We ran AM05+U on monoclinic Mg2NiO4Zn (Pm, monoclinic) (remark: doubtful: it includes the strain energy of another functional's geometry) and found that its energy of mixing from MgZnO2 and MgNiO2 in the P3m1 structure is -27.12 meV/atom.